| Formula | Symmetry | Case | Method | Remark | Ionization energy [eV] |
|---|---|---|---|---|---|
| monoclinic TeSe5 | C2, monoclinic | (100) face, 15.8 Å film | rev-vdW-DF2 | - | 5.65 |
| trigonal potassium hexahydridosilicate (K2SiH6) | P-3m1, trigonal | (11-20) face, 7.9 Å film | r2SCAN meta-GGA | - | 3.93 |
| monoclinic Ba2Nb2O7 | C2/m, monoclinic | (110) face, 18.6 Å film | HSE06 hybrid DFT | - | 7.13 |
| orthorhombic CuBSe2 | Pna2_1, orthorhombic | (010) face, 7.3 Å film | DFT (PBEsol) | - | 5.02 |
| trigonal Pb2Bi2S5 | P-3m1, trigonal | two-dimensional crystal, 2 layers | HSE12 | - | 6.55 |
| orthorhombic tin monotelluride (SnTe) | Pnma, orthorhombic | two-dimensional crystal, 1 layer | vdW-DF2 | - | 4.86 |
| Cs5AuBr4 | I4/mmm | (100) surface, 10.2 Å film | r2SCAN meta-GGA | - | 4.56 |
| monoclinic Hf3PtS8 | P2/m, monoclinic | two-dimensional crystal, 1 layer | rVV10 | - | 6.38 |
| monoclinic Hf2Zr3Se10 | C2/m, monoclinic | two-dimensional crystal, 2 layers | r2SCAN+D3(BJ)-ATM | - | 5.92 |
| tetragonal KLiS | P4/nmm, tetragonal | (100) face, 8.5 Å film | DFT-LDA | - | 4.06 |
| HfTiSnS6 | - | two-dimensional crystal | SG4 | doubtful | 6.25 |
| alpha-magnesium dichloride | - | two-dimensional crystal, 1 layer | rev-vdW-DF2 | - | 8.40 |
| rhombohedral silicon phosphide (SiP) | R-3m, rhombohedral | two-dimensional crystal, 2 layers | HSE06+D3 | - | 5.88 |
| orthorhombic LaO3 | Cmcm, orthorhombic | (001) face, 8.3 Å film | HSE06 hybrid DFT | - | 5.26 |
| monoclinic Ga3BNAs3 | Cm, monoclinic | (010) face, 9.1 Å film | r2SCAN+rVV10 | - | 5.13 |
| monoclinic CsAuSe3 | C2/c, monoclinic | (110) face, 11.0 Å film | TASK | - | 5.14 |